Simulation summary

With PET-OMat-S (machine-learned potential), we obtain for Au7Pd5 in C2/m a formation energy per atom of -0.1 eV per atom.

Calculations on Pb2SeTe in P4/nmm with r2SCAN+rVV10 (remark: doubtful: it includes the strain energy of another functional's geometry) yield a formation energy per atom of -0.6 eV per atom.

With MACE-MPA-0 (machine-learned potential), we obtain for Mo3WTa2N4 in P4mm a formation energy per atom of -0.6 eV per atom.

With MACE-MPA-0 (machine-learned potential), we obtain for GaV3C in Cmcm a formation energy per atom of -0.5 eV per atom.

Calculations on Al2Cu8Pt3Co in Pm with HSE06 (remark: doubtful) yield a formation energy per atom of -0.2 eV per atom.

With PET-OMat-S (machine-learned potential), we obtain for Cs3BAs2 in C2/c a formation energy per atom of -0.4 eV per atom.

With r2SCAN+rVV10, we obtain for Sc4SeS3Te2 in Cm a formation energy per atom of -1.9 eV per atom.

With PBEsol, we obtain for Y2CoZn in P4/mmm a formation energy per atom of -0.2 eV per atom.

With HSE06, we obtain for Ga2Al3NP4 in P1 a formation energy per atom of -0.7 eV per atom.

Calculations on Ga2CuZnEu in I212121 with HSE06 (remark: doubtful: it includes the strain energy of another functional's geometry) yield a formation energy per atom of -0.3 eV per atom.

Calculations on SrHOCl in P63mc with AM05 (remark: doubtful: it includes the strain energy of another functional's geometry) yield a formation energy per atom of -2.2 eV per atom.

Calculations on CuNi8 in I4/mmm with PBEsol yield a formation energy per atom of 0.0 eV per atom.